Calculated properties

Sr₂FeAsO₆ (I4/m), collinear AFM, moments changing sign from one (101) plane to the next / GW (G0W0 from r²SCAN) / extinction coefficient at 589 nm: 0.000
TaTi2C (Cmmm) / r²SCAN (remark: doubtful: two programs disagree under PBEsol) / extinction coefficient at 589 nm: 2.964
PbGe₂Si₅ (Pmm2), at 2 GPa / r²SCAN (remark: doubtful) / extinction coefficient at 589 nm: 0.714
W3MoO12 (I4mm) / LAK (remark: doubtful) / extinction coefficient at 589 nm: 0.460
Ti2TaMoS8 (Pmm2) / r²SCAN+rVV10 (remark: doubtful) / extinction coefficient at 589 nm: 0.689
Tl₄CdHgSi₂Te₈ (P4̄2m) / r²SCAN (remark: doubtful) / extinction coefficient at 589 nm: 0.672
Sc₃SbSe₂Te₄ (Pm) / rev-vdW-DF2 (remark: doubtful) / extinction coefficient at 589 nm: 2.098
BeHg3Se2Te2 (Pmm2) / PBEsol (remark: doubtful: two programs disagree under PBEsol) / extinction coefficient at 589 nm: 1.178
Hf2VS6 (R-3), at 2 GPa / rev-vdW-DF2 (remark: doubtful) / extinction coefficient at 589 nm: 1.822
HfAg5 (P4/mmm) / LDA (remark: doubtful) / extinction coefficient at 589 nm: 4.082
Hg2ZnSeTe2 (P3m1), at 6 GPa / AM05 (remark: doubtful) / extinction coefficient at 589 nm: 1.226
Ba₂BiSbO₆ (Cm) / B3PW91 (remark: doubtful) / extinction coefficient at 589 nm: 0.215
Cd4ZnS5 (I-4m2), -2.4% biaxial strain in the (001) plane, other dimensions held / r²SCAN (remark: doubtful) / extinction coefficient at 589 nm: 0.197
In₄AlP₄Sb (Imm2), +1.5% (001) biaxial strain / PBEsol (remark: doubtful) / extinction coefficient at 589 nm: 0.794
As₄Se₂S₃ (C2/c), -1.2% uniaxial strain parallel to [100] / r²SCAN+D3(BJ) (remark: doubtful) / extinction coefficient at 589 nm: 0.913
AuBi₂S₃F (P2₁/m) / PBEsol (remark: doubtful) / extinction coefficient at 589 nm: 2.130
Fe₂Cu₃Ge (P6₃/mmc) / PBEsol (remark: doubtful: two programs disagree under PBEsol) / extinction coefficient at 589 nm: 3.650
YLu₂Au₃ (P4/mmm) / OFR2 (remark: doubtful) / extinction coefficient at 589 nm: 2.365
W3Pb (Pm-3n) / PBEsol (remark: doubtful: two programs disagree under PBEsol) / extinction coefficient at 589 nm: 3.298
Cr₄Mo₃ (C2/m), +2.25% (001) biaxial strain / r²SCAN (remark: doubtful: two programs disagree under PBEsol) / extinction coefficient at 589 nm: 4.418 / extinction coefficient at 193 nm: 2.832
BaCu₂GeS₄ (I4̄2m) / PBEsol (remark: doubtful: two programs disagree under PBEsol) / extinction coefficient at 589 nm: 0.893 / index of refraction at 193 nm: 2.387
ScCoC₂ (P4/nmm) / r²SCAN (remark: doubtful: two programs disagree under PBEsol) / extinction coefficient at 589 nm: 2.982 / extinction coefficient at 193 nm: 1.771
TiSe₅ (Cmcm), +2.4% (010) biaxial strain / mBEEF (remark: doubtful) / extinction coefficient at 589 nm: 2.412
Ta₄FeP (P4/mcc), +2.4% (001) biaxial strain / SOGGA (remark: doubtful) / extinction coefficient at 589 nm: 3.469